| formula | space group | functional | formation energy per atom [eV atom⁻¹] |
|---|---|---|---|
| Sr2AgMg | P21/m | DFT-r2SCAN | -0.14 |
| V₂FePtNi₄Pd₄ | #1 | PET-OMat-S (machine-learned potential) | -0.15 |